DFT results

Task: estimate the r2SCAN result for CaF2 (Fm-3m) (fluorite structure, (001)[110] shear, other stress components relaxed).
Answer: interatomic distance of the most elongated Ca-F neighbor pair at 0% applied shear strain 2.353 Å, interatomic distance of the most elongated Ca-F neighbor pair at 1.4% applied shear strain 2.365 Å, interatomic distance of the most elongated Ca-F neighbor pair at 3.5% applied shear strain 2.383 Å, interatomic distance of the most elongated Ca-F neighbor pair at 7% applied shear strain 2.417 Å, interatomic distance of the most elongated Ca-F neighbor pair at 10.5% applied shear strain 2.454 Å and interatomic distance of the most elongated Ca-F neighbor pair at 14% applied shear strain 2.496 Å